Simulation summary

HSE gives Fe on Si's site in alpha-Si3N4 [P31c] (on the 6c site with 4 N neighbours at a mean 1.74 Å) a nearest-neighbour distance d_NN of Fe (neighbour: N), charge -2 of 1.93 Å and a distance of the Fe atom from the lattice site, charge -2 of 0.08 Å.